formula & symmetry & case & theory & remark & result \\
\hline
β-Si$_3$N$_4$(0001) termination carrying 6.0 NH$_2$ + 6.0 NH per nm² & - & surface N atom (bonded to 2 H and Si, and to Zr of the adsorbate; donating an H bond to N; 0.1 Å above the adsorbate-free surface's top heavy atom; one of 3 alike) beside the adsorbed product of the step N-ZrCl3* + NH3 → N-ZrCl2(NH2)* + HCl (earlier: ZrCl4 binds at N-H and loses Cl as HCl), surface coverage 0.67 nm⁻² & r2SCAN on r2SCAN+rVV10 geometries & the product may have lower forms & net Bader charge of the nitrogen atom in the ground state -1.63 e; Bader atomic charge q(N) in the core-hole final state, hole charge counted -1.47 e; full span of initial-state N 1s XPS shifts within the set of like atoms (highest − lowest) 0.41 eV \\
bare AlN (10$\bar{1}$0) substrate & - & N atom (bonded to 2 C and Si) of intact adsorbed SiH(NMe2)3, surface coverage 1.08 nm⁻² & r2SCAN on r2SCAN+rVV10 geometries & at best metastable, as a reacted form is lower & net Bader charge of the nitrogen atom in the ground state -1.57 e; Bader atomic charge q(N) in the core-hole final state, hole charge counted -1.34 e; Bader electrons gained by the adsorbate upon core-hole creation (overestimates the charge transfer) 0.15 \\
monoclinic ordered Hf$_{0.5}$Zr$_{0.5}$O$_2$ & Pc & gallium-nitrogen pair (Ga$_\text{Hf}$–N$_\text{O}$), polar orthorhombic phase, Hf and Zr in alternate (001) planes, charge -2, on the O site with 2 Hf at 2.12 to 2.24 Å and 2 Zr at 2.15 to 2.26 Å, atom: N with 1 Ga at 1.95 Å, 2 Zr at 2.14 to 2.22 Å and 1 Hf at 2.19 Å, part of the defect & r²SCAN & - & net Bader charge on N in the ground state -1.62 e \\
bare Si(100) p(2×2) surface with tilted dimers & - & N atom (bonded to 2 C and Si, and to Si of the surface) of intact adsorbed SiH3(NMe2), surface coverage 0.85 nm⁻² & r2SCAN on r2SCAN+rVV10 geometries & at best metastable, as a reacted form is lower & net Bader charge of the nitrogen atom in the ground state -1.61 e; Bader atomic charge q(N) in the core-hole final state, hole charge counted -1.41 e; Bader electrons gained by the adsorbate upon core-hole creation (overestimates the charge transfer) 0.30 \\
amorphous HfO$_2$ surface at a coverage of 6.7 OH per nm² & - & N atom (bonded to 2 C and Hf; one of 2 alike) of intact adsorbed Hf(NMe2)4, surface coverage 0.84 nm⁻² & r2SCAN on r2SCAN+rVV10 geometries & one small patch, and a learned potential made the glass; at best metastable, as a reacted form is lower; a bond of the surface opens & net Bader charge of the nitrogen atom in the ground state -1.29 e; Bader atomic charge q(N) in the core-hole final state, hole charge counted -1.21 e; Bader electrons gained by the adsorbate upon core-hole creation (overestimates the charge transfer) 0.13; full span of initial-state N 1s XPS shifts within the set of like atoms (highest − lowest) 0.06 eV \\
bare GaN(10-10) & - & surface N atom (bonded to H and 3 Ga; level with the adsorbate-free surface's top heavy atom) beside reacted MeOH (split into CH3O (on Ga) and H (on N)), coverage 1.01 per nm² & r2SCAN on r2SCAN+rVV10 geometries & other products may be lower & net Bader charge of the nitrogen atom in the ground state -1.51 e; Bader atomic charge q(N) in the core-hole final state, hole charge counted -1.33 e \\
Si2N2O & Cmc21 & P on Si's site next to interstitial H, charge 0, atom: N with 1 P at 1.69 Å and 2 Si at 1.73 to 1.76 Å, 1.7 Å from the defect & r²SCAN & - & net Bader charge on N in the ground state -2.22 e; Δq$_{Bader}$(N) relative to the pristine bulk 0.09 e \\
bare Ru(0001) surface & - & N atom (in C6H18N3Ti; bonded to 2 C and Ti, and to Ru of the surface; one of 2 alike) of the adsorbed product of the step Ti(NMe2)4 → Ti(NMe2)3* + NMe2*, surface coverage 0.99 nm⁻² & r2SCAN on r2SCAN+rVV10 geometries & the product may have lower forms & net Bader charge of the nitrogen atom in the ground state -1.21 e; Bader atomic charge q(N) in the core-hole final state, hole charge counted -1.19 e; Bader electrons gained by the adsorbate upon core-hole creation (overestimates the charge transfer) 0.71 \\
gaseous 1,4-di-tert-butyl-1,4-diazabutadiene (tBu-dad) & - & N atom (bonded to 2 C; one of 2 alike), isolated-molecule calculation & r2SCAN on r2SCAN+rVV10 geometries & - & net Bader charge of the nitrogen atom in the ground state -1.21 e; Bader atomic charge q(N) in the core-hole final state, hole charge counted -1.13 e \\
InGaZnO4 & P2/m & N on O's site next to interstitial H, Ga and Zn ordered in rows, charge 0, on the O site with 2 Ga at 1.90 Å and 2 Zn at 1.99 to 2.34 Å, atom: N with 1 H at 1.02 Å, 2 Ga at 1.92 Å and 1 Zn at 2.01 Å, part of the defect & r²SCAN & - & net Bader charge on N in the ground state -1.50 e \\
bare TiN(100) & - & N atom (bonded to 2 C and Si) of intact adsorbed SiH(NMe2)3, coverage 0.86 per nm² & r2SCAN on r2SCAN+rVV10 geometries & - & net Bader charge of the nitrogen atom in the ground state -1.52 e \\
2H-tungsten disulphide & P6$_3$/mmc & nitrogen-vacancy pair (N$_\text{S}$–Vac$_\text{S}$), 2H polytype, at the measured lattice, charge -1, atom: N with 3 W at 1.99 to 2.05 Å, part of the defect & r²SCAN & - & net Bader charge on N in the ground state -1.23 e \\
TiSi & Pnma & N trapped at a vacancy of Ti, N next to 2 Si and 3 Ti & r²SCAN & - & net Bader charge of nitrogen -1.96 e; V$_{Bader}$(N) 12.7 Å^3 \\
bare Mo(110) & - & N atom (bonded to 2 C and Si, and to Mo of the surface; one of 2 alike) of intact adsorbed SiMe2(NMe2)2, coverage 0.89 per nm² & r2SCAN on r2SCAN+rVV10 geometries & at best metastable, as a reacted form is lower & net Bader charge of the nitrogen atom in the ground state -1.49 e; Bader atomic charge q(N) in the core-hole final state, hole charge counted -1.32 e; Bader electrons gained by the adsorbate upon core-hole creation (overestimates the charge transfer) 0.45; full span of initial-state N 1s XPS shifts within the set of like atoms (highest − lowest) 0.08 eV \\
bare m-ZrO$_2$($\bar{1}$11) surface & - & N atom (bonded to 2 C and Hf, and to Zr of the surface; one of 2 alike) of intact adsorbed HfCp(NMe2)3, surface coverage 0.75 nm⁻² & r2SCAN on r2SCAN+rVV10 geometries & - & net Bader charge of the nitrogen atom in the ground state -1.29 e; Bader atomic charge q(N) in the core-hole final state, hole charge counted -1.21 e; Bader electrons gained by the adsorbate upon core-hole creation (overestimates the charge transfer) 0.22; full span of initial-state N 1s XPS shifts within the set of like atoms (highest − lowest) 0.23 eV \\
clean C54-TiSi$_2$(001) & - & N atom (bonded to 3 H, and to Ti of the surface) of intact adsorbed NH3, surface coverage 0.64 nm⁻² & r2SCAN on r2SCAN+rVV10 geometries & the thin slab distorts; the surface is metastable, as it has a lower form & net Bader charge of the nitrogen atom in the ground state -1.31 e; Bader atomic charge q(N) in the core-hole final state, hole charge counted -1.46 e; Bader electrons gained by the adsorbate upon core-hole creation (overestimates the charge transfer) 0.56 \\
hydroxylated α-cristobalite SiO$_2$(101) (single silanols, 4.9 OH/nm²) & - & N atom (in C7H20HfN3; bonded to 2 C and Hf; one of 2 alike) of the adsorbed product of the step O-Hf(NEtMe)3* + MeNH2 → O-Hf(NHMe)(NEtMe)2* + HNEtMe (earlier: Hf(NEtMe)4 binds at O-H and loses NEtMe as HNEtMe), surface coverage 0.61 nm⁻² & r2SCAN on r2SCAN+rVV10 geometries & the product may have lower forms & net Bader charge of the nitrogen atom in the ground state -1.29 e; Bader atomic charge q(N) in the core-hole final state, hole charge counted -1.20 e; Bader electrons gained by the adsorbate upon core-hole creation (overestimates the charge transfer) 0.12; full span of initial-state N 1s XPS shifts within the set of like atoms (highest − lowest) 0.13 eV \\
bixbyite indium sesquioxide & - & nitrogen-hydrogen pair (N$_\text{O}$–H$_\text{i}$), charge 0, atom: N with 1 H at 1.03 Å, 4 In at 2.16 to 2.49 Å and 1 O at 2.79 Å, part of the defect & r²SCAN & - & net Bader charge on N in the ground state -1.52 e \\
4H-silicon carbide & P6$_3$mc & nitrogen-oxygen pair (N$_\text{i}$–O$_\text{i}$), 4H polytype, charge +1, on the C site with 4 Si at 1.89 Å, atom: N with 2 C at 1.44 to 1.49 Å and 1 Si at 1.63 Å, part of the defect & r²SCAN & - & net Bader charge on N in the ground state -1.58 e \\
amorphous Al$_2$O$_3$ surface at a coverage of 7.2 OH per nm² & - & N atom (in C6H19AlN3; bonded to 2 C and Al; accepting an H bond from O) of reacted Al(NMe2)3 (turned into C6H19AlN3 (with H from the slab, on Al and O)), surface coverage 0.90 nm⁻² & r2SCAN on r2SCAN+rVV10 geometries & one small patch, and a learned potential made the glass; the surface is metastable, as it has a lower form; other products may be lower & net Bader charge of the nitrogen atom in the ground state -1.48 e; Bader atomic charge q(N) in the core-hole final state, hole charge counted -1.30 e; Bader electrons gained by the adsorbate upon core-hole creation (overestimates the charge transfer) 0.12 \\